[r2SCAN meta-GGA] BaAu3Si in R3m, No. 160: reflectance trough wavelength = 510 nm, reflectance at the local minimum of the reflection spectrum = 34 %
[r2SCAN meta-GGA] Zr2PdAu3Al2 in P3m1: interband ε_2 at 0.5 eV = 35, interband ε_2 at 0.75 eV = 20, interband ε_2 at 1 eV = 24, interband ε_2 at 1.25 eV = 22, interband ε_2 at 1.5 eV = 15, interband ε_2 at 2 eV = 18
[r²SCAN+rVV10 shifted to the HSE06 gap] AgPdSbSe3 in P212121: refractive index along the a axis at 589 nm = 3.82, refractive index at 589 nm for light polarized along b = 3.99, c-axis refractive index at 589 nm = 5.27
[r2SCAN meta-GGA] Zr3Au2Zn7 in R-3m, No. 166: net magnetization = 0.20 μB per atom